Simulation summary

DD-PBE0 on HSE06 geometries predicts that Si on the Hf site adjacent to the Hf vacancy in hafnium orthosilicate (HfSiO4) (I4_1/amd) (charge 0, spin 1, about C1 symmetry, nucleus: Hf with 8 O at 1.98 to 2.38 Å, 3.98 Å from the atom with the most spin) has a net spin on the atom (in its Voronoi cell) of -0.008 electrons.